Calculated properties

Dy2 Si1 Te1 (R3̄m, No. 166) was studied in PBE, where its formation energy from the elements equals -1.10 eV per atom.